crystal & system & theory & result \\
\hline
isolated system of one neutral fluorine atom and one neutral gallium atom & energetically lowest electronic state obtained & scalar-relativistic r2SCAN & HOMO energy at 0.45 Å -3.43 eV; HOMO energy at 0.5 Å -3.20 eV; HOMO energy at 0.6 Å -2.82 eV; HOMO energy at 0.7 Å -3.04 eV; HOMO energy at 0.8 Å -2.68 eV; HOMO energy at 0.9 Å -3.40 eV \\
isolated system of one neutral krypton atom and one neutral antimony atom & energetically lowest electronic state obtained & scalar-relativistic r2SCAN & HOMO energy at 0.3 Å -3.88 eV; HOMO energy at 0.35 Å -2.84 eV; HOMO energy at 0.4 Å -2.73 eV; HOMO energy at 0.45 Å -3.54 eV; HOMO energy at 0.5 Å -3.05 eV; HOMO energy at 0.6 Å -3.43 eV \\
isolated system of one neutral magnesium atom and one neutral cadmium atom & energetically lowest electronic state obtained & scalar-relativistic r2SCAN & HOMO energy at 1.1 Å -4.34 eV; HOMO energy at 1.2 Å -4.23 eV; HOMO energy at 1.3 Å -4.03 eV; HOMO energy at 1.4 Å -3.89 eV; HOMO energy at 1.5 Å -3.76 eV; HOMO energy at 1.6 Å -3.66 eV \\
isolated system of one neutral aluminum atom and one neutral hafnium atom & energetically lowest electronic state obtained & scalar-relativistic r2SCAN & HOMO energy at 0.6 Å -4.03 eV; HOMO energy at 0.7 Å -3.86 eV; HOMO energy at 0.8 Å -3.81 eV; HOMO energy at 0.9 Å -3.62 eV; HOMO energy at 1 Å -3.85 eV; HOMO energy at 1.1 Å -3.91 eV \\